Calculated properties

La4Y5 (I4/mmm); DFT (r2SCAN); La magnetic moment -0.07 μ_B
Fe1 Ga1 Ir1 Mn1 (F-43m); DFT (r2SCAN); Mn magnetic moment 3.60 μ_B; Fe magnetic moment 2.98 μ_B; Ir magnetic moment 0.51 μ_B; Ga magnetic moment -0.05 μ_B
Ca5 Mg1 Zn1 (P4/mmm); DFT (r2SCAN); Mg magnetic moment 0.08 μ_B; Zn magnetic moment 0.25 μ_B
Co2 Ni1 Pt9 (P4/mmm); DFT (r2SCAN); Co magnetic moment 2.29 μ_B; Ni magnetic moment 0.96 μ_B
Pu3 S8 Ti1 Tl4 (R-3m); r²SCAN+rVV10; Pu magnetic moment 4.71 μ_B; Ti magnetic moment 0.82 μ_B
Bi2 Fe1 Ni1 Ti2 (I-42d); DFT (r2SCAN); Ti magnetic moment -0.61 μ_B; Fe magnetic moment 1.53 μ_B; Ni magnetic moment 0.08 μ_B
Am2 O6 Pu1 (P-3m1); r²SCAN+U; Pu magnetic moment 3.63 μ_B; Am magnetic moment 4.89 μ_B
LaCo5 (Cmmm); DFT (r2SCAN); La magnetic moment -0.25 μ_B
Cu1 Mg1 Sc1 Zr1 (P4mm); DFT (r2SCAN); Sc magnetic moment 0.06 μ_B; Zr magnetic moment 0.13 μ_B
Co1 F6 Pt1 (P-31c); r²SCAN+U; Co magnetic moment 2.64 μ_B
Cs3LiMn2Br9 (P-3m1); r²SCAN+U+rVV10; Mn magnetic moment 4.33 μ_B
Cl12 Rb1 V3 (P-3); r²SCAN+U+rVV10; V magnetic moment 1.20 μ_B